SrYSe2F in P4/nmm | r²SCAN | pressure derivative of the band gap: -48.6 meV/GPa | calculated volume deformation potential of the band gap aV: 2.81 eV | calculated V(∂Eg^dir/∂V): 3.31 eV | bulk modulus: 57.9 GPa
Ba3MgSi2 in Ibam | r²SCAN | pressure derivative of the band gap: -64.7 meV/GPa | calculated volume deformation potential of the band gap aV: 1.68 eV | calculated V(∂Eg^dir/∂V): 1.68 eV | bulk modulus: 25.9 GPa
MgHfN2 in R-3m | r²SCAN | pressure derivative of the band gap: -10.8 meV/GPa | calculated volume deformation potential of the band gap aV: 2.11 eV | calculated V(∂Eg^dir/∂V): 1.42 eV | bulk modulus: 195 GPa
BiAlCrO6 in P42nm | r²SCAN | pressure derivative of the band gap: 3.0 meV/GPa | calculated volume deformation potential of the band gap aV: -0.62 eV | calculated V(∂Eg^dir/∂V): -0.98 eV | volume scaling exponent of the magnetic moment: 0.41 | bulk modulus: 208 GPa
C18H14F4I2N2S2 in P-1 | r2SCAN+rVV10 | pressure derivative of the band gap: 41.9 meV/GPa | calculated volume deformation potential of the band gap aV: -0.39 eV | calculated V(∂Eg^dir/∂V): -0.69 eV | bulk modulus: 9.3 GPa
spodiosite-type Ca2(AsO4)Cl | r²SCAN | pressure derivative of the band gap: 41.1 meV/GPa | calculated volume deformation potential of the band gap aV: -2.58 eV | calculated V(∂Eg^dir/∂V): -3.17 eV | bulk modulus: 62.7 GPa
AgRuF5 in C2/c | r²SCAN | pressure derivative of the band gap: -36.2 meV/GPa | calculated volume deformation potential of the band gap aV: 0.62 eV | calculated V(∂Eg^dir/∂V): 0.67 eV | volume scaling exponent of the magnetic moment: 0.17 | bulk modulus: 17.2 GPa
AgFeCr2O8 in P-3m1 | r2SCAN+U | pressure derivative of the band gap: -64.7 meV/GPa | calculated volume deformation potential of the band gap aV: 3.84 eV | calculated V(∂Eg^dir/∂V): 4.45 eV | volume scaling exponent of the magnetic moment: 0.00 | bulk modulus: 59.4 GPa
C6H18FeHgN4Sb2Se5 in P-1 | r2SCAN+rVV10 | pressure derivative of the band gap: -0.2 meV/GPa | calculated volume deformation potential of the band gap aV: 0.00 eV | calculated V(∂Eg^dir/∂V): -0.01 eV | volume scaling exponent of the magnetic moment: 0.02 | bulk modulus: 17.5 GPa
C8H12ClN3O in P-1 | r2SCAN+rVV10 | pressure derivative of the band gap: -71.8 meV/GPa | calculated volume deformation potential of the band gap aV: 1.02 eV | calculated V(∂Eg^dir/∂V): 0.98 eV | bulk modulus: 14.2 GPa
KTbP4O12 in P21 | r²SCAN (remark: 4f levels left out) | pressure derivative of the band gap: 66.0 meV/GPa | calculated volume deformation potential of the band gap aV: -3.62 eV | calculated V(∂Eg^dir/∂V): -3.07 eV | bulk modulus: 54.9 GPa
LaAgTe2 in P21/c | r2SCAN+rVV10 | pressure derivative of the band gap: -45.5 meV/GPa | calculated volume deformation potential of the band gap aV: 2.05 eV | calculated V(∂Eg^dir/∂V): 2.05 eV | bulk modulus: 45.0 GPa
TlCr2V3S8 in Cm | r²SCAN | pressure derivative of the band gap: -11.3 meV/GPa | calculated volume deformation potential of the band gap aV: 0.70 eV | calculated V(∂Eg^dir/∂V): 1.64 eV | volume scaling exponent of the magnetic moment: 0.46 | bulk modulus: 61.8 GPa
Ti2VO2(PO4)2 in P21/c | r2SCAN+U | pressure derivative of the band gap: -11.9 meV/GPa | calculated volume deformation potential of the band gap aV: 1.23 eV | calculated V(∂Eg^dir/∂V): 1.23 eV | volume scaling exponent of the magnetic moment: 0.23 | bulk modulus: 103 GPa
Na8SnSi6O18 in R-3m | r²SCAN | pressure derivative of the band gap: 79.5 meV/GPa | calculated volume deformation potential of the band gap aV: -9.01 eV | calculated V(∂Eg^dir/∂V): -9.25 eV | bulk modulus: 113 GPa
scheelite-type CaZnF4 | r²SCAN | pressure derivative of the band gap: 53.8 meV/GPa | calculated volume deformation potential of the band gap aV: -4.18 eV | calculated V(∂Eg^dir/∂V): -4.27 eV | bulk modulus: 77.8 GPa
Sr2Ca2Bi2S in I4/mmm | r2SCAN+rVV10 | pressure derivative of the band gap: -32.7 meV/GPa | calculated volume deformation potential of the band gap aV: 1.28 eV | calculated V(∂Eg^dir/∂V): -3.64 eV | bulk modulus: 39.2 GPa
PtGa8O8 in Fm-3m | r²SCAN | pressure derivative of the band gap: 33.0 meV/GPa | calculated volume deformation potential of the band gap aV: -5.65 eV | calculated V(∂Eg^dir/∂V): -5.65 eV | bulk modulus: 171 GPa
CrSO4·3H2O in Cc | r2SCAN+U | pressure derivative of the band gap: -18.2 meV/GPa | calculated volume deformation potential of the band gap aV: 0.72 eV | calculated V(∂Eg^dir/∂V): 0.59 eV | volume scaling exponent of the magnetic moment: 0.02 | bulk modulus: 39.4 GPa
Ba3Ir2O9 in R-3c | r²SCAN | pressure derivative of the band gap: -13.2 meV/GPa | calculated volume deformation potential of the band gap aV: 1.02 eV | calculated V(∂Eg^dir/∂V): 1.02 eV | volume scaling exponent of the magnetic moment: 0.23 | bulk modulus: 77.3 GPa
Sr2MnGe2O7 in P-421m | r2SCAN+U | pressure derivative of the band gap: 1.0 meV/GPa | calculated volume deformation potential of the band gap aV: -0.08 eV | calculated V(∂Eg^dir/∂V): -0.01 eV | volume scaling exponent of the magnetic moment: 0.01 | bulk modulus: 80.4 GPa
C6H8N10O10 in P-1 | r2SCAN+rVV10 | pressure derivative of the band gap: -72.9 meV/GPa | calculated volume deformation potential of the band gap aV: 1.38 eV | calculated V(∂Eg^dir/∂V): 1.85 eV | bulk modulus: 18.9 GPa
Ba2TbInSe5 in Cmc21 | r2SCAN+rVV10 (remark: 4f levels left out) | pressure derivative of the band gap: -16.7 meV/GPa | calculated volume deformation potential of the band gap aV: 0.67 eV | calculated V(∂Eg^dir/∂V): 0.67 eV | bulk modulus: 39.9 GPa
Sr5(AsO4)3F in P63/m | r²SCAN | pressure derivative of the band gap: 53.3 meV/GPa | calculated volume deformation potential of the band gap aV: -4.01 eV | calculated V(∂Eg^dir/∂V): -4.03 eV | bulk modulus: 75.4 GPa
PdC10N2H8Br2Cl2 in P-1 | r2SCAN+rVV10 | pressure derivative of the band gap: 29.5 meV/GPa | calculated volume deformation potential of the band gap aV: -0.34 eV | calculated V(∂Eg^dir/∂V): -0.28 eV | bulk modulus: 11.5 GPa
SiAsSe3 in R-3 | r2SCAN+rVV10 | pressure derivative of the band gap: -356 meV/GPa | calculated volume deformation potential of the band gap aV: 4.26 eV | calculated V(∂Eg^dir/∂V): 5.49 eV | bulk modulus: 11.9 GPa
GaCrSbO6 in P42nm | r2SCAN+U | pressure derivative of the band gap: 16.0 meV/GPa | calculated volume deformation potential of the band gap aV: -3.66 eV | calculated V(∂Eg^dir/∂V): -1.84 eV | volume scaling exponent of the magnetic moment: 0.51 | bulk modulus: 229 GPa
Ba3BPS7 in Pnma | r2SCAN+rVV10 | pressure derivative of the band gap: -23.1 meV/GPa | calculated volume deformation potential of the band gap aV: 0.85 eV | calculated V(∂Eg^dir/∂V): 0.88 eV | bulk modulus: 36.8 GPa
CuPS3 in P42/mnm | r²SCAN | pressure derivative of the band gap: -26.7 meV/GPa | calculated volume deformation potential of the band gap aV: 0.72 eV | calculated V(∂Eg^dir/∂V): 0.72 eV | bulk modulus: 27.1 GPa
C6H18Cl2MnN18O4 in P3 | r2SCAN+rVV10 | pressure derivative of the band gap: -102 meV/GPa | calculated volume deformation potential of the band gap aV: 2.28 eV | calculated V(∂Eg^dir/∂V): 2.25 eV | volume scaling exponent of the magnetic moment: 0.00 | bulk modulus: 22.3 GPa
Na2Cu(C5O5)2·6H2O in P-1 | r2SCAN+rVV10 | pressure derivative of the band gap: 17.2 meV/GPa | calculated volume deformation potential of the band gap aV: -0.42 eV | calculated V(∂Eg^dir/∂V): -0.76 eV | bulk modulus: 24.6 GPa
Ca2NbN3 in C2/c | r²SCAN | pressure derivative of the band gap: -25.9 meV/GPa | calculated volume deformation potential of the band gap aV: 2.73 eV | calculated V(∂Eg^dir/∂V): 1.37 eV | bulk modulus: 106 GPa